Calculations on an interstitial nitrogen atom in Ta2AlC (P63/mmc) (ground-state configuration, N adjacent to 3 Al and 2 Ta) with r2SCAN yield a shortest N-Al interatomic distance of 1.93 Å, a shortest N-Ta interatomic distance of 2.12 Å and a distance between the N atom and the closest Al site of the perfect lattice of 1.78 Å.